Relaxed structures from a DFT study of these cases:
- H2 adsorbed on amorphous MoO3 with 4.1 OH per nm² (a model of molybdenum's native oxide), carrying the product of Mo(MeCp)(CO)2(NO) → Mo(MeCp)(CO)(NO)* + CO
- the reaction Mo(MeCp)(CO)(NO)* + H2 → MoH(MeCp)(CO)(NO)* + H* (with that H on an atom that held the fragment, with further changes of bonds) on amorphous MoO3 with 4.1 OH per nm² (a model of molybdenum's native oxide), carrying the product of Mo(MeCp)(CO)2(NO) → Mo(MeCp)(CO)(NO)* + CO
- the reaction Mo(MeCp)(CO)(NO)* + H2 → MoH(CO)(NO)* + MeCpH on amorphous MoO3 with 4.1 OH per nm² (a model of molybdenum's native oxide), carrying the product of Mo(MeCp)(CO)2(NO) → Mo(MeCp)(CO)(NO)* + CO

They can include metastable forms and reference structures, such as a clean host or a free molecule. Learned potentials proposed many of the starting structures, and made any amorphous part.

A slab (C7H15Mo25NO77), relaxed in r2SCAN+rVV10 with the first 43 atoms held:
125
Lattice="13 0 0 -6.5 11.2583 0 0 0 30" pbc="T T F"
O -2.151 4.494 6
O -0.95 9.185 7.229
O 8.567 1.091 7.396
Mo -2.117 4.834 7.626
O -1.539 6.527 7.747
O 6.435 5.624 7.984
O 9.152 5.327 8.115
O -0.499 4.087 8.322
O 10.257 3.019 8.43
O 5.813 8.746 8.506
O 2.169 2.164 8.592
O 3.189 4.625 8.637
Mo -1.074 8.255 8.609
O 0.763 7.199 8.722
Mo 8.963 1.84 8.828
O 2.924 8.847 8.979
O 7.749 3.328 9.081
Mo 7.602 5.463 9.164
O -2.623 8.65 9.317
O 4.824 2.537 9.488
Mo 2.947 3.269 9.6
O 0.022 9.267 9.84
O 9.829 0.616 9.915
O -0.38 1.605 9.937
O 7.693 7.056 9.885
Mo 1.635 8.255 9.87
Mo -0.291 3.282 9.985
O -5.095 9.765 10.029
O 7.378 1.193 10.089
Mo 6.277 8.704 10.109
O -2.503 11.09 10.23
Mo 6.331 2.698 10.397
O 1.331 3.843 10.587
O 6.424 4.612 10.554
O -1.199 6.78 10.633
O 5.244 7.024 10.683
O 5.21 9.742 10.908
Mo -3.538 9.984 10.949
O 9.081 5.018 10.977
O -1.529 3.874 11.064
O 2.178 7.141 11.236
O 3.85 4.557 11.278
O 2.118 9.838 11.312
O 3.066 2.055 11.451
Mo 9.031 0.236 11.627
O 9.129 2.433 11.72
Mo 4.88 5.777 11.897
O -2.67 8.617 11.967
O 5.983 2.431 12.055
Mo 9.675 4.048 12.279
Mo -1.502 7.237 12.26
O -4.082 10.903 12.35
O 7.26 8.262 12.353
O 10.322 0.12 12.754
O 7.577 0.521 12.808
O 0.177 7.664 12.832
O -2.169 5.764 12.926
O 0.873 2.076 12.968
Mo 2.802 1.707 13.137
O 1.312 5.083 13.115
O 6.125 5.198 13.058
O 3.802 6.602 13.12
Mo 1.834 6.659 13.125
O 11.166 3.144 13.483
O 4.561 0.769 13.637
O 8.613 4.391 13.619
O 3.32 3.122 13.877
Mo 6.322 1.182 14.001
Mo 7.01 8.459 14.054
Mo -0.449 2.331 14.208
O 5.527 9.414 14.288
O -1.934 8.058 14.41
O 2.808 9.504 14.407
O 6.588 2.812 14.651
O 12.01 0.751 14.824
O -4.616 9.242 14.81
O 2.083 0.804 14.897
Mo 6.68 4.821 14.906
O 7.021 6.847 14.897
O 1.8 7.106 14.939
Mo 3.981 10.614 14.95
H -2.23 10.788 14.911
O 9.383 0.818 15.222
H 2.031 8.027 15.16
O 6.566 0.155 15.311
O 0.135 3.279 15.499
H 9.725 1.699 15.573
H -0.863 4.832 15.742
O 5.26 4.886 15.757
O -2.483 10.408 15.784
O -1.63 5.424 15.874
H 8.472 6.933 15.964
Mo -2.46 8.405 16.008
O 10.23 2.976 16.274
O 8.036 4.681 16.258
O -3.642 6.906 16.388
Mo -4.366 11.099 16.409
O 4.315 10.18 16.619
Mo 9.854 4.626 16.665
O -6.058 10.684 16.868
O -1.146 8.159 17.006
H 1.371 8.937 17.417
H 2.094 9.121 17.413
O -3.807 9.336 17.385
O 2.581 0.935 17.603
H 9.51 0.859 17.692
H -4.521 8.75 17.656
H -1.222 2.262 17.831
O 10.002 4.717 18.345
Mo 5.554 10.427 18.345
C 10.243 0.79 18.482
C 11.451 1.524 18.549
N 5.291 8.667 18.677
O 5.045 7.585 19.043
H 1.093 1.99 19.465
C -5.827 10.151 19.529
C 3.701 11.135 19.567
C 12.139 1.148 19.726
H 2.91 10.432 19.776
O -4.953 9.912 20.221
C 11.371 0.09 20.343
C 0.367 1.799 20.256
H 0.088 2.764 20.688
H 0.841 1.207 21.038
H 5.108 10.872 21.282

A slab (C7H15Mo25NO77), relaxed in r2SCAN+rVV10 with the first 43 atoms held:
125
Lattice="13 0 0 -6.5 11.2583 0 0 0 30" pbc="T T F"
O -2.151 4.494 6
O -0.95 9.185 7.229
O 8.567 1.091 7.396
Mo -2.117 4.834 7.626
O -1.539 6.527 7.747
O 6.435 5.624 7.984
O 9.152 5.327 8.115
O -0.499 4.087 8.322
O 10.257 3.019 8.43
O 5.813 8.746 8.506
O 2.169 2.164 8.592
O 3.189 4.625 8.637
Mo -1.074 8.255 8.609
O 0.763 7.199 8.722
Mo 8.963 1.84 8.828
O 2.924 8.847 8.979
O 7.749 3.328 9.081
Mo 7.602 5.463 9.164
O -2.623 8.65 9.317
O 4.824 2.537 9.488
Mo 2.947 3.269 9.6
O 0.022 9.267 9.84
O 9.829 0.616 9.915
O -0.38 1.605 9.937
O 7.693 7.056 9.885
Mo 1.635 8.255 9.87
Mo -0.291 3.282 9.985
O -5.095 9.765 10.029
O 7.378 1.193 10.089
Mo 6.277 8.704 10.109
O -2.503 11.09 10.23
Mo 6.331 2.698 10.397
O 1.331 3.843 10.587
O 6.424 4.612 10.554
O -1.199 6.78 10.633
O 5.244 7.024 10.683
O 5.21 9.742 10.908
Mo -3.538 9.984 10.949
O 9.081 5.018 10.977
O -1.529 3.874 11.064
O 2.178 7.141 11.236
O 3.85 4.557 11.278
O 2.118 9.838 11.312
O 3.066 2.055 11.451
Mo 9.032 0.236 11.627
O 9.129 2.433 11.72
Mo 4.878 5.778 11.898
O -2.669 8.618 11.967
O 5.983 2.43 12.055
Mo 9.675 4.048 12.279
Mo -1.502 7.237 12.261
O -4.082 10.903 12.35
O 7.265 8.26 12.352
O 10.322 0.121 12.755
O 7.578 0.521 12.808
O 0.176 7.666 12.831
O -2.167 5.763 12.925
O 0.874 2.075 12.97
Mo 2.802 1.706 13.136
O 1.309 5.084 13.12
O 6.126 5.198 13.056
O 3.801 6.602 13.12
Mo 1.832 6.66 13.125
O 11.167 3.143 13.483
O 4.562 0.767 13.634
O 8.614 4.391 13.62
O 3.321 3.12 13.878
Mo 6.321 1.183 13.998
Mo 7.013 8.458 14.052
Mo -0.449 2.331 14.21
O 5.532 9.416 14.282
O -1.935 8.051 14.41
O 2.814 9.502 14.404
O 6.585 2.813 14.649
O 12.01 0.751 14.826
O -4.612 9.239 14.81
O 2.088 0.801 14.899
Mo 6.676 4.821 14.905
O 7.02 6.847 14.896
O 1.8 7.117 14.937
H -2.226 10.778 14.914
Mo 3.986 10.611 14.952
H 2.033 8.042 15.142
O 9.384 0.81 15.23
O 6.564 0.157 15.311
O 0.133 3.279 15.501
H 9.725 1.695 15.577
H -0.868 4.831 15.744
O 5.255 4.887 15.754
O -2.479 10.402 15.786
O -1.636 5.422 15.874
H 8.465 6.927 15.963
Mo -2.463 8.396 16.009
O 10.224 2.974 16.268
O 8.029 4.676 16.259
O -3.649 6.9 16.388
Mo -4.36 11.096 16.41
O 4.327 10.171 16.619
Mo 9.848 4.622 16.663
O -6.053 10.684 16.867
O -1.153 8.143 17.008
H 1.228 9.893 17.132
O -3.807 9.331 17.386
H 1.722 9.45 17.47
O 2.588 0.931 17.604
H 9.513 0.851 17.683
H -4.524 8.747 17.655
H -1.222 2.261 17.815
O 9.998 4.71 18.344
Mo 5.559 10.431 18.344
C 10.246 0.789 18.473
C 11.452 1.527 18.537
N 5.301 8.674 18.69
O 5.057 7.595 19.067
H 1.095 2 19.451
C -5.818 10.169 19.528
C 3.705 11.141 19.564
C 12.141 1.158 19.716
H 2.915 10.439 19.777
C 0.367 1.815 20.243
O -4.943 9.937 20.22
C 11.375 0.102 20.338
H 0.086 2.784 20.664
H 0.84 1.231 21.031
H 5.114 10.888 21.28

A slab (C7H13Mo25NO77), relaxed in r2SCAN+rVV10 with the first 43 atoms held:
123
Lattice="13 0 0 -6.5 11.2583 0 0 0 30" pbc="T T F"
O -2.151 4.494 6
O -0.95 9.185 7.229
O 8.567 1.091 7.396
Mo -2.117 4.834 7.626
O -1.539 6.527 7.747
O 6.435 5.624 7.984
O 9.152 5.327 8.115
O -0.499 4.087 8.322
O 10.257 3.019 8.43
O 5.813 8.746 8.506
O 2.169 2.164 8.592
O 3.189 4.625 8.637
Mo -1.074 8.255 8.609
O 0.763 7.199 8.722
Mo 8.963 1.84 8.828
O 2.924 8.847 8.979
O 7.749 3.328 9.081
Mo 7.602 5.463 9.164
O -2.623 8.65 9.317
O 4.824 2.537 9.488
Mo 2.947 3.269 9.6
O 0.022 9.267 9.84
O 9.829 0.616 9.915
O -0.38 1.605 9.937
O 7.693 7.056 9.885
Mo 1.635 8.255 9.87
Mo -0.291 3.282 9.985
O -5.095 9.765 10.029
O 7.378 1.193 10.089
Mo 6.277 8.704 10.109
O -2.503 11.09 10.23
Mo 6.331 2.698 10.397
O 1.331 3.843 10.587
O 6.424 4.612 10.554
O -1.199 6.78 10.633
O 5.244 7.024 10.683
O 5.21 9.742 10.908
Mo -3.538 9.984 10.949
O 9.081 5.018 10.977
O -1.529 3.874 11.064
O 2.178 7.141 11.236
O 3.85 4.557 11.278
O 2.118 9.838 11.312
O 3.066 2.055 11.45
Mo 9.032 0.236 11.628
O 9.128 2.433 11.721
Mo 4.883 5.775 11.896
O -2.671 8.615 11.967
O 5.984 2.433 12.055
Mo 9.674 4.048 12.28
Mo -1.501 7.238 12.261
O -4.081 10.903 12.349
O 7.249 8.266 12.356
O 10.321 0.122 12.754
O 7.577 0.522 12.808
O 0.182 7.662 12.827
O -2.168 5.766 12.926
O 0.874 2.081 12.966
Mo 2.804 1.709 13.138
O 1.316 5.086 13.123
O 6.126 5.201 13.06
O 3.802 6.603 13.117
Mo 1.837 6.662 13.122
O 11.167 3.146 13.485
O 4.564 0.772 13.636
O 8.613 4.393 13.619
O 3.322 3.126 13.875
Mo 6.324 1.185 14.002
Mo 7.007 8.462 14.059
Mo -0.446 2.332 14.208
O 5.526 9.415 14.307
O -1.926 8.059 14.407
O 2.811 9.514 14.424
O 6.591 2.816 14.652
O 12.014 0.752 14.825
O -4.615 9.245 14.808
O 2.087 0.807 14.892
Mo 6.682 4.823 14.91
O 7.024 6.848 14.901
O 1.814 7.131 14.925
H -2.227 10.789 14.905
Mo 3.985 10.624 14.972
H 2.075 8.055 15.111
O 9.388 0.831 15.227
O 6.569 0.159 15.312
O 0.139 3.281 15.498
H 9.73 1.712 15.582
H -0.861 4.832 15.746
O 5.261 4.887 15.759
O -2.478 10.41 15.778
O -1.624 5.428 15.877
H 8.476 6.937 15.963
Mo -2.453 8.408 16.006
O 10.236 2.984 16.285
O 8.039 4.683 16.259
O -3.637 6.909 16.385
Mo -4.358 11.104 16.408
O 4.314 10.195 16.64
Mo 9.857 4.634 16.67
O -6.049 10.693 16.871
O -1.14 8.161 17.002
O -3.8 9.341 17.381
O 2.594 0.943 17.597
H 9.546 0.903 17.711
H -4.514 8.758 17.658
H -1.174 2.284 17.842
O 10.003 4.732 18.35
Mo 5.578 10.444 18.363
C 10.28 0.827 18.499
C 11.494 1.551 18.561
N 5.307 8.686 18.693
O 5.061 7.601 19.054
H 1.14 2.001 19.471
C -5.804 10.158 19.539
C 3.734 11.174 19.586
C 12.182 1.171 19.738
H 2.938 10.478 19.799
O -4.931 9.914 20.23
C 0.417 1.813 20.265
C 11.408 0.121 20.359
H 0.146 2.778 20.701
H 0.89 1.215 21.043
H 5.143 10.903 21.299

A slab (C7H15Mo25NO77), relaxed in r2SCAN+rVV10 with the first 43 atoms held:
125
Lattice="13 0 0 -6.5 11.2583 0 0 0 30" pbc="T T F"
O -2.151 4.494 6
O -0.95 9.185 7.229
O 8.567 1.091 7.396
Mo -2.117 4.834 7.626
O -1.539 6.527 7.747
O 6.435 5.624 7.984
O 9.152 5.327 8.115
O -0.499 4.087 8.322
O 10.257 3.019 8.43
O 5.813 8.746 8.506
O 2.169 2.164 8.592
O 3.189 4.625 8.637
Mo -1.074 8.255 8.609
O 0.763 7.199 8.722
Mo 8.963 1.84 8.828
O 2.924 8.847 8.979
O 7.749 3.328 9.081
Mo 7.602 5.463 9.164
O -2.623 8.65 9.317
O 4.824 2.537 9.488
Mo 2.947 3.269 9.6
O 0.022 9.267 9.84
O 9.829 0.616 9.915
O -0.38 1.605 9.937
O 7.693 7.056 9.885
Mo 1.635 8.255 9.87
Mo -0.291 3.282 9.985
O -5.095 9.765 10.029
O 7.378 1.193 10.089
Mo 6.277 8.704 10.109
O -2.503 11.09 10.23
Mo 6.331 2.698 10.397
O 1.331 3.843 10.587
O 6.424 4.612 10.554
O -1.199 6.78 10.633
O 5.244 7.024 10.683
O 5.21 9.742 10.908
Mo -3.538 9.984 10.949
O 9.081 5.018 10.977
O -1.529 3.874 11.064
O 2.178 7.141 11.236
O 3.85 4.557 11.278
O 2.118 9.838 11.312
O 3.067 2.055 11.45
Mo 9.033 0.236 11.628
O 9.13 2.432 11.721
Mo 4.881 5.776 11.897
O -2.672 8.616 11.966
O 5.983 2.431 12.055
Mo 9.676 4.048 12.279
Mo -1.502 7.238 12.261
O 7.25 8.268 12.358
O -4.081 10.903 12.35
O 10.321 0.12 12.756
O 7.578 0.522 12.808
O 0.178 7.661 12.83
O -2.169 5.764 12.924
O 0.874 2.074 12.966
Mo 2.804 1.706 13.136
O 1.311 5.081 13.12
O 6.126 5.199 13.059
O 3.802 6.602 13.118
Mo 1.834 6.657 13.121
O 11.169 3.144 13.483
O 4.562 0.77 13.638
O 8.615 4.391 13.62
O 3.319 3.123 13.876
Mo 6.323 1.184 14.001
Mo 7.005 8.462 14.06
Mo -0.446 2.332 14.208
O 5.522 9.414 14.306
O -1.933 8.06 14.407
O 2.807 9.515 14.424
O 6.59 2.814 14.651
O 12.012 0.753 14.827
O -4.619 9.246 14.812
O 2.084 0.805 14.898
Mo 6.682 4.822 14.908
O 7.023 6.848 14.899
O 1.811 7.122 14.928
H -2.228 10.79 14.911
Mo 3.982 10.624 14.968
H 2.063 8.046 15.118
O 9.386 0.831 15.225
O 6.568 0.158 15.311
O 0.143 3.282 15.494
H 9.73 1.713 15.575
H -0.861 4.842 15.74
O 5.263 4.886 15.759
O -2.481 10.41 15.783
O -1.634 5.43 15.853
H 8.473 6.935 15.96
Mo -2.457 8.406 16.007
O 10.24 2.982 16.277
O 8.04 4.68 16.259
O -3.641 6.909 16.386
Mo -4.363 11.101 16.41
O 4.311 10.197 16.639
Mo 9.859 4.632 16.66
O -6.055 10.689 16.871
O -1.143 8.155 17.002
O -3.803 9.338 17.385
O 2.587 0.938 17.602
H 9.547 0.919 17.697
H -4.517 8.752 17.656
H -1.167 2.292 17.844
H 0.481 4.572 18.096
O 10.02 4.734 18.34
H -0.127 4.824 18.445
Mo 5.564 10.45 18.357
C 10.277 0.839 18.488
C 11.494 1.558 18.558
N 5.289 8.695 18.703
O 5.04 7.617 19.078
H 1.144 1.977 19.487
C -5.813 10.165 19.533
C 3.72 11.184 19.573
C 12.174 1.171 19.738
H 2.919 10.492 19.781
O -4.939 9.919 20.221
C 0.409 1.804 20.274
C 11.391 0.123 20.352
H 0.145 2.777 20.695
H 0.865 1.208 21.063
H 5.12 10.901 21.292

A slab (C7H15Mo25NO77), relaxed in r2SCAN+rVV10 with the first 43 atoms held:
125
Lattice="13 0 0 -6.5 11.2583 0 0 0 30" pbc="T T F"
O -2.151 4.494 6
O -0.95 9.185 7.229
O 8.567 1.091 7.396
Mo -2.117 4.834 7.626
O -1.539 6.527 7.747
O 6.435 5.624 7.984
O 9.152 5.327 8.115
O -0.499 4.087 8.322
O 10.257 3.019 8.43
O 5.813 8.746 8.506
O 2.169 2.164 8.592
O 3.189 4.625 8.637
Mo -1.074 8.255 8.609
O 0.763 7.199 8.722
Mo 8.963 1.84 8.828
O 2.924 8.847 8.979
O 7.749 3.328 9.081
Mo 7.602 5.463 9.164
O -2.623 8.65 9.317
O 4.824 2.537 9.488
Mo 2.947 3.269 9.6
O 0.022 9.267 9.84
O 9.829 0.616 9.915
O -0.38 1.605 9.937
O 7.693 7.056 9.885
Mo 1.635 8.255 9.87
Mo -0.291 3.282 9.985
O -5.095 9.765 10.029
O 7.378 1.193 10.089
Mo 6.277 8.704 10.109
O -2.503 11.09 10.23
Mo 6.331 2.698 10.397
O 1.331 3.843 10.587
O 6.424 4.612 10.554
O -1.199 6.78 10.633
O 5.244 7.024 10.683
O 5.21 9.742 10.908
Mo -3.538 9.984 10.949
O 9.081 5.018 10.977
O -1.529 3.874 11.064
O 2.178 7.141 11.236
O 3.85 4.557 11.278
O 2.118 9.838 11.312
O 3.066 2.055 11.451
Mo 9.032 0.236 11.628
O 9.128 2.433 11.721
Mo 4.883 5.775 11.896
O -2.672 8.615 11.966
O 5.985 2.434 12.055
Mo 9.674 4.048 12.28
Mo -1.502 7.238 12.261
O -4.081 10.903 12.349
O 7.249 8.266 12.356
O 10.322 0.122 12.754
O 7.578 0.522 12.808
O 0.182 7.662 12.828
O -2.168 5.766 12.926
O 0.873 2.082 12.966
Mo 2.804 1.709 13.139
O 1.317 5.087 13.124
O 6.126 5.202 13.06
O 3.802 6.603 13.117
Mo 1.838 6.663 13.123
O 11.166 3.146 13.486
O 4.565 0.772 13.635
O 8.612 4.393 13.619
O 3.322 3.126 13.875
Mo 6.325 1.185 14.002
Mo 7.006 8.462 14.059
Mo -0.447 2.333 14.208
O 5.525 9.414 14.306
O -1.927 8.058 14.406
O 2.809 9.514 14.424
O 6.591 2.815 14.652
O 12.013 0.752 14.825
O -4.616 9.245 14.807
O 2.087 0.807 14.891
Mo 6.682 4.823 14.91
O 7.024 6.848 14.901
O 1.815 7.131 14.925
H -2.227 10.788 14.903
Mo 3.984 10.625 14.972
H 2.075 8.055 15.112
O 9.388 0.832 15.227
O 6.568 0.158 15.311
O 0.138 3.281 15.498
H 9.729 1.712 15.584
H -0.861 4.83 15.747
O 5.261 4.887 15.758
O -2.478 10.41 15.776
O -1.624 5.426 15.879
H 8.477 6.937 15.964
Mo -2.453 8.407 16.005
O 10.236 2.982 16.289
O 8.04 4.683 16.258
O -3.637 6.909 16.386
Mo -4.358 11.104 16.407
O 4.312 10.196 16.639
Mo 9.858 4.633 16.672
O -6.048 10.694 16.872
O -1.139 8.161 17
O -3.799 9.341 17.381
O 2.595 0.944 17.595
H 9.549 0.901 17.718
H -4.512 8.758 17.659
H -1.167 2.276 17.842
O 10.002 4.733 18.352
Mo 5.58 10.436 18.364
C 10.285 0.824 18.504
C 11.501 1.545 18.563
N 5.309 8.675 18.676
O 5.069 7.582 19.016
H 1.149 1.992 19.466
C -5.806 10.14 19.541
C 3.74 11.171 19.59
C 12.19 1.164 19.738
H 2.943 10.476 19.807
O -4.935 9.89 20.233
C 0.428 1.802 20.262
C 11.416 0.116 20.361
H 0.161 2.767 20.703
H 0.904 1.201 21.036
H 5.152 10.896 21.3
H 3.91 8.24 21.432
H 3.634 8.621 22.007

A slab (C7H13Mo25NO77), relaxed in r2SCAN+rVV10 with the first 43 atoms held:
123
Lattice="13 0 0 -6.5 11.2583 0 0 0 30" pbc="T T F"
O -2.15 4.494 6
O -0.95 9.185 7.228
O 8.567 1.091 7.396
Mo -2.117 4.834 7.626
O -1.539 6.527 7.747
O 6.435 5.624 7.984
O 9.152 5.327 8.115
O -0.499 4.086 8.322
O 10.257 3.019 8.43
O 5.812 8.746 8.506
O 2.169 2.164 8.592
O 3.189 4.625 8.637
Mo -1.074 8.255 8.609
O 0.763 7.199 8.722
Mo 8.962 1.84 8.828
O 2.924 8.847 8.979
O 7.749 3.328 9.081
Mo 7.602 5.463 9.164
O -2.623 8.65 9.317
O 4.824 2.537 9.488
Mo 2.947 3.269 9.6
O 0.022 9.267 9.84
O 9.829 0.616 9.915
O -0.38 1.605 9.936
O 7.693 7.056 9.885
Mo 1.635 8.255 9.87
Mo -0.29 3.282 9.985
O -5.095 9.765 10.029
O 7.378 1.193 10.089
Mo 6.277 8.704 10.109
O -2.503 11.09 10.23
Mo 6.331 2.698 10.397
O 1.331 3.843 10.587
O 6.424 4.612 10.554
O -1.199 6.78 10.633
O 5.244 7.024 10.683
O 5.21 9.742 10.908
Mo -3.538 9.984 10.949
O 9.081 5.018 10.977
O -1.529 3.874 11.064
O 2.178 7.141 11.236
O 3.85 4.557 11.278
O 2.118 9.838 11.312
O 3.066 2.055 11.45
Mo 9.033 0.236 11.628
O 9.129 2.433 11.721
Mo 4.881 5.776 11.897
O -2.672 8.615 11.966
O 5.983 2.432 12.055
Mo 9.676 4.048 12.279
Mo -1.502 7.237 12.26
O -4.081 10.903 12.35
O 7.25 8.266 12.357
O 10.322 0.121 12.756
O 7.578 0.522 12.808
O 0.178 7.662 12.83
O -2.168 5.764 12.926
O 0.874 2.078 12.967
Mo 2.804 1.708 13.137
O 1.312 5.082 13.123
O 6.126 5.2 13.059
O 3.802 6.602 13.118
Mo 1.835 6.658 13.123
O 11.168 3.145 13.484
O 4.564 0.771 13.636
O 8.614 4.392 13.619
O 3.321 3.125 13.876
Mo 6.324 1.184 14.001
Mo 7.006 8.462 14.059
Mo -0.446 2.332 14.208
O 5.524 9.414 14.306
O -1.931 8.058 14.407
O 2.808 9.514 14.425
O 6.591 2.814 14.651
O 12.013 0.753 14.826
O -4.617 9.246 14.809
O 2.086 0.806 14.895
Mo 6.683 4.823 14.908
O 7.024 6.848 14.9
O 1.812 7.126 14.93
H -2.228 10.788 14.907
Mo 3.983 10.624 14.97
H 2.068 8.051 15.117
O 9.387 0.831 15.226
O 6.568 0.158 15.311
O 0.139 3.282 15.497
H 9.73 1.713 15.577
H -0.859 4.835 15.743
O 5.263 4.886 15.758
O -2.479 10.41 15.779
O -1.624 5.43 15.875
H 8.476 6.936 15.964
Mo -2.454 8.407 16.006
O 10.238 2.984 16.277
O 8.04 4.682 16.257
O -3.638 6.908 16.387
Mo -4.361 11.102 16.408
O 4.313 10.196 16.64
Mo 9.859 4.633 16.666
O -6.052 10.688 16.869
O -1.139 8.161 17.001
O -3.801 9.339 17.383
O 2.589 0.939 17.599
H 9.544 0.908 17.702
H -4.514 8.753 17.657
H -1.174 2.286 17.832
O 10.005 4.726 18.347
Mo 5.571 10.449 18.36
C 10.277 0.833 18.491
C 11.492 1.555 18.553
N 5.298 8.693 18.702
O 5.048 7.614 19.075
H 1.139 2.001 19.465
C -5.807 10.167 19.535
C 3.728 11.183 19.579
C 12.178 1.177 19.731
H 2.931 10.489 19.793
O -4.933 9.924 20.226
C 0.412 1.819 20.258
C 11.401 0.129 20.353
H 0.143 2.787 20.687
H 0.882 1.225 21.041
H 5.135 10.913 21.294

A slab (CH7Mo25NO77), relaxed in r2SCAN+rVV10 with the first 43 atoms held:
111
Lattice="13 0 0 -6.5 11.2583 0 0 0 30" pbc="T T F"
O -2.15 4.494 6
O -0.95 9.185 7.228
O 8.567 1.091 7.396
Mo -2.117 4.834 7.626
O -1.539 6.527 7.747
O 6.435 5.624 7.984
O 9.152 5.327 8.115
O -0.499 4.086 8.322
O 10.257 3.019 8.43
O 5.812 8.746 8.506
O 2.169 2.164 8.592
O 3.189 4.625 8.637
Mo -1.074 8.255 8.609
O 0.763 7.199 8.722
Mo 8.962 1.84 8.828
O 2.924 8.847 8.979
O 7.749 3.328 9.081
Mo 7.602 5.463 9.164
O -2.623 8.65 9.317
O 4.824 2.537 9.488
Mo 2.947 3.269 9.6
O 0.022 9.267 9.84
O 9.829 0.616 9.915
O -0.38 1.605 9.936
O 7.693 7.056 9.885
Mo 1.635 8.255 9.87
Mo -0.29 3.282 9.985
O -5.095 9.765 10.029
O 7.378 1.193 10.089
Mo 6.277 8.704 10.109
O -2.503 11.09 10.23
Mo 6.331 2.698 10.397
O 1.331 3.843 10.587
O 6.424 4.612 10.554
O -1.199 6.78 10.633
O 5.244 7.024 10.683
O 5.21 9.742 10.908
Mo -3.538 9.984 10.949
O 9.081 5.018 10.977
O -1.529 3.874 11.064
O 2.178 7.141 11.236
O 3.85 4.557 11.278
O 2.118 9.838 11.312
O 3.057 2.052 11.436
Mo 9.031 0.239 11.628
O 9.125 2.425 11.694
Mo 4.903 5.761 11.881
O -2.664 8.602 11.96
O 5.994 2.453 12.057
Mo 9.665 4.035 12.278
Mo -1.505 7.228 12.265
O 7.254 8.269 12.346
O -4.074 10.899 12.344
O 10.314 0.128 12.766
O 7.586 0.53 12.795
O 0.208 7.651 12.81
O 0.87 2.102 12.95
O -2.166 5.752 12.916
Mo 2.805 1.732 13.139
O 1.37 5.128 13.129
O 6.114 5.214 13.072
O 3.796 6.616 13.107
Mo 1.873 6.71 13.13
O 11.129 3.122 13.499
O 4.581 0.793 13.6
O 8.585 4.374 13.595
O 3.332 3.161 13.844
Mo 6.328 1.189 14
Mo 7.002 8.45 14.059
Mo -0.46 2.305 14.19
O 5.505 9.373 14.296
O -1.945 7.998 14.385
O 2.782 9.516 14.365
O 6.595 2.81 14.664
O 12.027 0.712 14.798
O 2.141 0.823 14.841
O -4.645 9.243 14.829
H -2.22 10.717 14.781
Mo 6.685 4.82 14.928
O 7.02 6.831 14.892
O 1.827 7.166 14.909
Mo 3.948 10.637 14.934
H 2.085 8.098 15.099
O 6.577 0.142 15.287
O 9.393 0.838 15.272
O 0.121 3.254 15.474
O 5.243 4.87 15.737
O -2.434 10.374 15.675
H 9.7 1.654 15.797
H -0.907 4.722 15.825
O -1.671 5.321 15.949
Mo -2.463 8.38 15.993
H 8.442 6.957 16.077
O 8.033 4.677 16.25
O -3.648 6.933 16.441
Mo -4.2 11.202 16.422
O 10.165 2.886 16.572
O 4.354 10.115 16.58
Mo 9.826 4.568 16.794
O -1.135 8.123 16.961
O -5.888 10.904 16.991
O -3.694 9.44 17.383
O 2.896 1.097 17.469
H -4.406 8.948 17.812
O 6.256 6.926 17.916
N 6.019 8.077 18
Mo 5.746 9.827 17.996
O 9.899 4.836 18.451
H 4.796 9.865 19.422
C 6.865 9.886 19.705
O -5.602 9.889 20.709
